First-principles data

Crystal & Symmetry & System & Functional & Result \\
\hline
intermetallic BaHg$_{2}$ & Imma, No. 74 & - & hybrid DFT (HSE06) & density of states within about 0.2 eV of the Fermi level 0.618 states/eV per atom \\
CaIrAg & Imma & - & DFT (LDA) & density of states within about 0.2 eV of the Fermi level 0.821 states/eV per atom \\
intermetallic TaRhCoZn & I$\bar{4}$m2, No. 119 & - & DFT (r2SCAN) & density of states within about 0.2 eV of the Fermi level 0.337 states/eV per atom; mean Fermi velocity 5.533 10⁵ m/s \\
HfS$_{3}$SeTi & Cm, No. 8 & - & DFT (LDA) & density of states within about 0.2 eV of the Fermi level 0.142 states/eV per atom \\
lead arsenide Pb$_{3}$As$_{4}$ & P$\bar{4}$3m, No. 215 & - & mBEEF & density of states within about 0.2 eV of the Fermi level 0.090 states/eV per atom \\
manganese zinc tin oxide MnZnSn$_{2}$O$_{6}$ & R3, No. 146 & - & PBEsol+SOC & density of states within about 0.2 eV of the Fermi level 0.193 states/eV per atom; largest spin moment on one atom 4.444 μB; largest orbital moment on one atom, in size 0.001 μB \\
3R-tantalum disulfide & R3m, No. 160 & -3% uniaxial strain along [0001] & r2SCAN+D3(BJ) & density of states within about 0.2 eV of the Fermi level 0.750 states/eV per atom; mean Fermi velocity 2.709 10⁵ m/s; energy relative to the unstrained cell 3.261 meV/atom; uniaxial stress, positive in tension -1.966 GPa \\
intermetallic BaPtCuZn & R3m, No. 160 & - & DFT (r2SCAN) & density of states within about 0.2 eV of the Fermi level 0.405 states/eV per atom; Drude plasma energy (mean over directions) 4.104 eV; Drude plasma energy (in the basal plane) 4.756 eV; Drude plasma energy (along c) 2.300 eV; resistivity times mean free path, ρλ (mean over directions) 20.24 10⁻¹⁶ Ω m²; resistivity times mean free path, ρλ (in the basal plane) 16.25 10⁻¹⁶ Ω m² \\